Computed values

Within optPBE-vdW, yttrium lutetium copper carbide (Y3LuCu4C4) in I-42m, #121 (remark: doubtful: it includes the strain energy of another functional's geometry) is found to have an energy of mixing from YCuC and LuCuC in the P42/mmc structure of 0.775 meV/atom.